Simulation summary

InGaAsSb in R3m, +1.5% uniaxial strain along [11-20] by PET-MAD-S 1.6 (machine-learned potential) → strain-induced change in total energy 1.513 meV/atom, uniaxial stress (tension positive) 1.129 GPa
Si2N2O in Cmc21, -2% biaxial strain in the (001) plane by PET-OMat-S (machine-learned potential) → strain-induced change in total energy 9.407 meV/atom, half-trace of the in-plane stress tensor (compression negative) -5.791 GPa
thortveitite-type Cd2As2O7, biaxially strained by +1.5% in the (001) plane by DFT (PBE) → strain-induced change in total energy 1.717 meV/atom, half-trace of the in-plane stress tensor (compression negative) 1.389 GPa
hcp Pd in P6_3/mmc, hexagonal, biaxially strained by +1% in the (10-10) plane by EAM (force field) → strain-induced change in total energy 2.313 meV/atom, half-trace of the in-plane stress tensor (compression negative) 2.466 GPa
ErPt5 intermetallic in P6/mmm, hexagonal, uniaxial [11-20] strain of -2.4%, laterally clamped by MACE-MPA-0 (machine-learned potential) → strain-induced change in total energy 9.944 meV/atom, uniaxial stress (tension positive) -7.572 GPa
orthorhombic NaBF4, applied [010]–[001] shear of +2.4% by DFT-LDA → strain-induced change in total energy 0.385 meV/atom, tangential stress 0.478 GPa
MoTe2 (molybdenum telluride), two-dimensional (2D) nanosheet, under an in-plane biaxial strain of +1% by Stillinger-Weber (force field) → strain-induced change in total energy 2.391 meV/atom, average in-plane stress σ2D (+ tensile, − compressive) 1.018 N/m
Al5P3As2 in R3m, +1.5% biaxial strain in the (0001) plane by PET-MAD-S 1.6 (machine-learned potential) → strain-induced change in total energy 5.079 meV/atom, half-trace of the in-plane stress tensor (compression negative) 2.446 GPa
TiVO4 in Cmmm, +4.5% uniaxial strain along [001], other dimensions held by PET-OMat-S (machine-learned potential) → strain-induced change in total energy 23.89 meV/atom, uniaxial stress (tension positive) 15.55 GPa
wurtzite GaN, biaxially strained by +3% in the (0001) plane by DFT (PBE) → strain-induced change in total energy 24.27 meV/atom, half-trace of the in-plane stress tensor (compression negative) 10.55 GPa
Mg3ZnS3Se in Pmm2, -2% biaxial strain in the (001) plane by PET-MAD-S 1.6 (machine-learned potential) → strain-induced change in total energy 3.613 meV/atom, half-trace of the in-plane stress tensor (compression negative) -1.297 GPa
Ge2NPO in Cc, monoclinic, biaxially strained by +1.2% in the (001) plane by DFT (PBEsol) → strain-induced change in total energy 1.451 meV/atom, half-trace of the in-plane stress tensor (compression negative) 1.361 GPa
SnGeSc2Sb2S8 in C222, orthorhombic, biaxially strained by +4.5% in the (001) plane by PET-OMat-S (machine-learned potential) → strain-induced change in total energy 23.90 meV/atom, half-trace of the in-plane stress tensor (compression negative) 3.486 GPa
HfSn2S4Se2, two-dimensional (2D) nanosheet, under an in-plane biaxial strain of -1.2% by DFT (PBE) → strain-induced change in total energy 3.128 meV/atom, average in-plane stress σ2D (+ tensile, − compressive) -1.011 N/m
Sr2HfSnO6 in I4/m, +1.5% biaxial strain in the (001) plane by DFT (PBEsol) → strain-induced change in total energy 5.051 meV/atom, half-trace of the in-plane stress tensor (compression negative) 4.220 GPa
theta-Al2O3, +1% strain applied along the [001] axis by PET-OMAD-S (machine-learned potential) → strain-induced change in total energy 0.743 meV/atom, uniaxial stress (tension positive) 2.559 GPa
InAlP2 (indium aluminum phosphide) in P3m1, trigonal, biaxially strained by -0.5% in the (0001) plane by DFT (PBE) → strain-induced change in total energy 0.576 meV/atom, half-trace of the in-plane stress tensor (compression negative) -0.781 GPa
hexagonal Laves phase ScFe2, biaxially strained by -2% in the (10-10) plane by PET-OMat-S (machine-learned potential) → strain-induced change in total energy 7.141 meV/atom, half-trace of the in-plane stress tensor (compression negative) -4.277 GPa
In3Ga3NAs5 in Pm, monoclinic, +0.8% strain applied along the [001] axis by DFT (PBEsol) → strain-induced change in total energy 0.522 meV/atom, uniaxial stress (tension positive) 0.917 GPa
TiTaN2 (titanium tantalum nitride) in P3m1, trigonal, (0001) plane strained biaxially by +2.4%, remaining dimensions unchanged by PET-MAD-S 1.6 (machine-learned potential) → strain-induced change in total energy 19.27 meV/atom, half-trace of the in-plane stress tensor (compression negative) 9.833 GPa
LaYPt4Ga4 intermetallic in P4mm, tetragonal, (001) plane strained biaxially by +2%, remaining dimensions unchanged by DFT (r2SCAN) → strain-induced change in total energy 11.19 meV/atom, half-trace of the in-plane stress tensor (compression negative) 4.530 GPa
Ce3ZrO8 (cerium zirconium oxide) in C2/m, monoclinic, biaxially strained by -0.75% in the (100) plane by PET-OMat-S (machine-learned potential) → strain-induced change in total energy 1.045 meV/atom, half-trace of the in-plane stress tensor (compression negative) -1.710 GPa
CuO (copper oxide) in P4_2/mmc, tetragonal, (001) plane strained biaxially by +3%, remaining dimensions unchanged by MACE-MPA-0 (machine-learned potential) → strain-induced change in total energy 14.94 meV/atom, half-trace of the in-plane stress tensor (compression negative) 6.818 GPa
HfTiO4 in I-4m2, +0.75% shear strain between [110] and [001] by MACE-MPA-0+D3(BJ) (machine-learned potential) (remark: doubtful: the cells may differ in a second way, such as a distortion that only some of them made, so their differences needn't come from the stated change) → strain-induced change in total energy -0.889 meV/atom, tangential stress 0.892 GPa
In2Ga3AlN6 in Pm, +0.75% biaxial strain in the (001) plane by GFN1-xTB (tight binding) → strain-induced change in total energy 0.853 meV/atom, half-trace of the in-plane stress tensor (compression negative) 1.265 GPa
HfSnS4 (hafnium tin sulfide) in Imma, orthorhombic, biaxially strained by -0.75% in the (010) plane by DFT (PBE) → strain-induced change in total energy 0.795 meV/atom, half-trace of the in-plane stress tensor (compression negative) -0.674 GPa
InGaS2 (indium gallium sulfide), two-dimensional (2D) nanosheet, under an in-plane biaxial strain of -0.5% by DFT (PBEsol) → strain-induced change in total energy 0.618 meV/atom, average in-plane stress σ2D (+ tensile, − compressive) -0.478 N/m
Fe5Co2 intermetallic in Fmmm, orthorhombic, biaxially strained by +1.2% in the (001) plane by EAM (force field) → strain-induced change in total energy 3.419 meV/atom, half-trace of the in-plane stress tensor (compression negative) 3.858 GPa
W2MoSi6 (tungsten molybdenum silicide) in Fmmm, orthorhombic, uniaxial [010] strain of +1.6%, laterally clamped by PET-OMAD-S (machine-learned potential) → strain-induced change in total energy 5.185 meV/atom, uniaxial stress (tension positive) 7.580 GPa
Nb6As5P in C2, +3% biaxial strain in the (001) plane by DFT (r2SCAN) → strain-induced change in total energy 35.36 meV/atom, half-trace of the in-plane stress tensor (compression negative) 10.16 GPa
LaLuAl2O6 (lanthanum lutetium aluminum oxide) in I-42m, tetragonal, +1% strain applied along the [110] axis by DFT (PBE) → strain-induced change in total energy 0.753 meV/atom, uniaxial stress (tension positive) 2.220 GPa
GeSb2Te4, sheet, +0.75% biaxial strain in its plane by PET-MAD-S 1.6 (machine-learned potential) → strain-induced change in total energy 0.689 meV/atom, average in-plane stress σ2D (+ tensile, − compressive) 0.650 N/m